Compound; Symmetry; Method; Unit cell dimension a [Å]; Length of lattice vector b [Å]; Length of lattice vector c [Å]; Density ρ [g/cc]; Mean nearest-neighbour distance [Å]; Lattice angle β of the conventional cell [°]
monoclinic InGaSeTe; Cm; rev-vdW-DF2; 11.50; 4.128; 4.941; 5.857; 2.630; 109.1